Computed values

| Crystal | Symmetry | Functional | Result |
|---|---|---|---|
| monoclinic CaMn₅Cl₁₂ | No. 12 | r2SCAN+U+rVV10 | elastic constant C46 -1.4 GPa |
| CaLaAuTe3 | Cmcm | hybrid DFT (HSE06) | computed E_g 1.27 eV |
| hexagonal Sc₃CuAu₂Zn₃ | No. 189 | DFT (r2SCAN) | EFG tensor eigenvalue V_zz for Sc 1.57 ×10²¹ V/m²; η_Q(Sc) 0.60; unsigned quadrupole coupling constant (QCC) of Sc 8.36 MHz; maximum scandium nuclear quadrupole resonance (NQR) frequency 1.72 MHz; EFG tensor eigenvalue V_zz for Cu 0.73 ×10²¹ V/m²; η_Q(Cu) 0.00 |
| trigonal Mg₃Ag₂Au | No. 164 | DFT (r2SCAN) | mean atomic volume 17.8 Å³/atom |
| orthorhombic TlBr₂Cl | No. 52 | r2SCAN+rVV10 | shortest Tl–Cl distance 2.64 Å; shortest Tl–Br distance 2.68 Å |
| monoclinic Pd₂Pt₈Zn | No. 12 | DFT (r2SCAN) | Im ε_inter at ħω = 3 eV 12; Im ε_inter at ħω = 5 eV 4.8 |
| hexagonal Lu₅Ge₃C | No. 193 | DFT (r2SCAN) | centroid of the occupied Ge 4p PDOS (E_F = 0) -2.17 eV; C 2p electron count per atom (filled states) 3.3; centroid of the occupied C 2p PDOS (E_F = 0) -2.04 eV |
| Pb2(OH)2BrCl | Cm | hybrid DFT (HSE06) | computed E_g 3.59 eV |
| K4AgNp3O12 | Im-3m | hybrid DFT (HSE06) | computed E_g 2.35 eV |
| YScPt4Ga2 | P-6m2 | DFT (r2SCAN) | real relative permittivity (n² − k²) at 633 nm -1.4; imaginary permittivity ε″ at 633 nm 14 |
| Sc4Rh5Zn | P4/mmm | DFT (r2SCAN) | Fermi-level DOS projected onto Sc 3d orbitals (per eV per Sc atom) 0.22; Fermi-level DOS projected onto Rh 4d orbitals (per eV per Rh atom) 0.15; Fermi-level DOS projected onto Zn 3d orbitals (per eV per Zn atom) 0.007 |
| rhombohedral RhPd₂AuIn₄ | No. 166 | DFT (r2SCAN) | real relative permittivity (n² − k²) at 633 nm -5.8; imaginary permittivity ε″ at 633 nm 12 |